Calculated properties

When an In atom (bonded to 6 O at 2.08 to 2.56 Å) in a-InGaO (In:Ga = 3:1) (sample 6, generated by quenching, no defect introduced) is calculated with HSE06 on r²SCAN geometries (remark: such values missed their lab check, which had only other elements; a learned potential made the glass; the sign means little, as η is near 1), the ¹¹⁵In nuclear quadrupole coupling constant (C_Q) is -182 MHz. We ran DFT-r2SCAN on an In atom (bonded to 6 O; to 5 O without the defect; 3.51 Å from the defect) at interstitial H (charge -1; as H on metal; nearest metals Zn at 1.7 Å, In at 1.9 Å, In at 2.7 Å, In at 3.1 Å and In at 3.2 Å) in a-InZnO (In:Zn = 2:1) (remark: such values missed their lab check, which had only other elements; a learned potential made the glass; usually not the lowest form at this charge) and found that its ¹¹⁵In nuclear quadrupole coupling constant (C_Q) is -198 MHz and its electric field gradient asymmetry parameter is 0.40. When an In atom (bonded to 5 O; to 6 O without the defect; 1.99 Å from the defect) at an O vacancy (charge 0; the missing O was bonded to 3 In and 1 Ga; nearest metals Ga at 1.8 Å, In at 2.0 Å, In at 2.0 Å, In at 2.8 Å and In at 3.6 Å) in a-InGaO (In:Ga = 1:2) is calculated with LAK on r²SCAN geometries (remark: such values missed their lab check, which had only other elements; a learned potential made the glass), the ¹¹⁵In nuclear quadrupole coupling constant (C_Q) is 280 MHz. When an In atom (with a share of the trapped electrons; neighbours O at 2.12, 2.13, 2.15 and 2.16 Å; nearest metal In at 2.84 Å; 2.08 Å from the defect) at an O vacancy (charge 0; the missing O was bonded to 3 In; nearest metals In at 1.4 Å, In at 2.1 Å, In at 2.2 Å, Ga at 3.1 Å and Zn at 3.3 Å) in a-In–Ga–Zn–O with cation ratio In:Ga:Zn = 2:3:1 is calculated with LAK on r²SCAN geometries (remark: such values missed their lab check, which had only other elements; a learned potential made the glass), the ¹¹⁵In nuclear quadrupole coupling constant (C_Q) is -160 MHz and the electric field gradient asymmetry parameter is 0.82. When an In atom (bonded to 5 O at 2.07 to 2.49 Å) in a-InZnO (In:Zn = 5:1) (sample 6, generated by quenching, no defect introduced) is calculated with HSE06 on r²SCAN geometries (remark: such values missed their lab check, which had only other elements; a learned potential made the glass), the ¹¹⁵In nuclear quadrupole coupling constant (C_Q) is 214 MHz. When an In atom (bonded to 6 O; 3.85 Å from the defect) at an O vacancy holding one H (charge +1; as H on metal; the missing O was bonded to 4 In; nearest metals In at 1.9 Å, In at 2.2 Å, In at 2.2 Å, In at 2.7 Å and In at 3.4 Å) in amorphous form of In<sub>2</sub>O<sub>3</sub> is calculated with LAK on r²SCAN geometries (remark: such values missed their lab check, which had only other elements; a learned potential made the glass), the ¹¹⁵In nuclear quadrupole coupling constant (C_Q) is 178 MHz. When an In atom (bonded to 6 O; 2.64 Å from the defect) at interstitial H (charge +1; as a hydroxyl; nearest metals Zn at 2.3 Å, Zn at 2.5 Å, Zn at 2.5 Å, In at 2.6 Å and Zn at 2.7 Å) in a-InZnO (In:Zn = 1:2) is calculated with HSE06 on r²SCAN geometries (remark: such values missed their lab check, which had only other elements; a learned potential made the glass), the ¹¹⁵In nuclear quadrupole coupling constant (C_Q) is -338 MHz. When an In atom (bonded to 6 O at 2.09 to 2.26 Å) in amorphous In-Ga-Zn oxide (In:Ga:Zn = 5:1:3) (defect-free, quenched sample 5) is calculated with DFT-r2SCAN (remark: such values missed their lab check, which had only other elements; a learned potential made the glass), the ¹¹⁵In nuclear quadrupole coupling constant (C_Q) is -134 MHz and the electric field gradient asymmetry parameter is 0.47. When an In atom (bonded to 5 O and 1 H; to 6 O without the defect; 2.07 Å from the defect) at an O vacancy holding one H (charge -1; as H on metal; the missing O was bonded to 1 In, 1 Ga and 2 Zn; nearest metals Ga at 2.0 Å, Zn at 2.1 Å, Zn at 2.1 Å, In at 2.5 Å and Ga at 3.3 Å) in a-In–Ga–Zn–O with cation ratio In:Ga:Zn = 3:1:2 is calculated with HSE06 on r²SCAN geometries (remark: such values missed their lab check, which had only other elements; a learned potential made the glass; it may ionize in a larger cell; metals trap two of the electrons, and in HSE06 such forms are almost never as stable as charge +1), the ¹¹⁵In nuclear quadrupole coupling constant (C_Q) is -174 MHz. We ran DFT-r2SCAN on an In atom (bonded to 5 O and 1 H; to 6 O without the defect; 2.30 Å from the defect) at an O vacancy holding one H (charge +1; as H on metal; the missing O was bonded to 1 In, 2 Ga and 1 Zn; nearest metals Ga at 1.8 Å, In at 2.3 Å, Ga at 2.8 Å, Zn at 2.9 Å and Zn at 3.2 Å) in amorphous In-Ga-Zn oxide (In:Ga:Zn = 1:4:1) (remark: such values missed their lab check, which had only other elements; a learned potential made the glass) and found that its ¹¹⁵In nuclear quadrupole coupling constant (C_Q) is -320 MHz and its electric field gradient asymmetry parameter is 0.49. When an In atom (bonded to 6 O; 3.69 Å from the defect) at interstitial H (charge -1; as a hydroxyl; nearest metals In at 2.4 Å, In at 2.7 Å, In at 2.7 Å, In at 3.0 Å and Ga at 3.2 Å) in a-In–Ga–Zn–O with cation ratio In:Ga:Zn = 3:1:1 is calculated with LAK on r²SCAN geometries (remark: such values missed their lab check, which had only other elements; a learned potential made the glass; the structure isn't a minimum in HSE06; it may ionize in a larger cell; metals trap two of the electrons, and in HSE06 such forms are almost never as stable as charge +1), the ¹¹⁵In nuclear quadrupole coupling constant (C_Q) is 279 MHz. When an In atom (bonded to 6 O; 2.60 Å from the defect) at interstitial H (charge +1; as a hydroxyl; nearest metals Zn at 2.4 Å, Zn at 2.4 Å, Zn at 2.6 Å, In at 2.6 Å and In at 2.9 Å) in amorphous In-Zn oxide (In:Zn = 1:3) is calculated with LAK on r²SCAN geometries (remark: such values missed their lab check, which had only other elements; a learned potential made the glass), the ¹¹⁵In nuclear quadrupole coupling constant (C_Q) is -165 MHz.